Computed values

gas-phase reaction Mn(mmp)2 → Mn(mmp) + mmp, mmp: 1-methoxy-2-methyl-2-propoxo by PBE0-D3(BJ) => shortest Mn-O distance to the leaving ligand in the reactant 1.894 Å, longest Mn-O distance to the leaving ligand in the reactant 2.281 Å, total Wiberg-Mayer bond order to the leaving ligand 0.61, Bader charge on the leaving ligand in the reactant -0.73 e, electronic dissociation energy to unrelaxed fragments 430 kJ/mol